Calculations on C in Al12Ga33In3N48 at −0.8% strain with our DFT code (r²SCAN, Freysoldt) yield a (+1/−1) charge transition level (CTL) depth of -0.114 eV, a U parameter of the defect centre of 0.294 eV and a Franck-Condon ionization energy of 1.00 eV.
Calculations on the Ge dopant in Al₃₅Ga₁₀In₃N₄₈ with our DFT code (r²SCAN, Freysoldt) yield a (+1/−1) charge transition level (CTL) depth of -0.188 eV, a U parameter of the defect centre of 0.465 eV and a Franck-Condon ionization energy of 1.63 eV.
With VASP (PBEsol, Makov-Payne), we obtain for Ge in Al36Ga12N48 a (+1/−1) charge transition level (CTL) depth of -0.111 eV and a U parameter of the defect centre of 0.322 eV.
With VASP (PBEsol, Makov-Payne), we obtain for the S dopant in Al₄₈N₄₈ a (+1/−1) charge transition level (CTL) depth of -0.166 eV and a U parameter of the defect centre of 0.449 eV.
With VASP (PBEsol, Makov-Payne), we obtain for Al₂₇Ga₂₁N₄₈ doped with tin and strained to +1% a (+1/−1) charge transition level (CTL) depth of -0.259 eV, a U parameter of the defect centre of 0.607 eV and a Franck-Condon ionization energy of 0.927 eV.